InGaZnO4 in a low-density amorphous state at 5.24 g/cm³, In atom (neighbours O at 2.10, 2.11, 2.12, 2.14 and 2.17 Å; nearest metal Ga at 3.13 Å; 4.79 Å from the defect) at an O vacancy (charge +1; the missing O was bonded to 2 Ga and 2 Zn; nearest metals Ga at 1.7 Å, Zn at 2.1 Å, Zn at 2.3 Å, Ga at 2.6 Å and Zn at 3.5 Å)
functional: HSE06 on r²SCAN geometries
remark: a learned potential made the glass; the structure isn't a minimum in HSE06; this form is never the stable one in HSE06
l = 0 component of the spin population in the atom's PAW augmentation sphere: 0.005 electrons
α minus β p-electron population in the atom's PAW sphere: 0.003 electrons
d-orbital spin population in the atom's PAW sphere: 0.001 electrons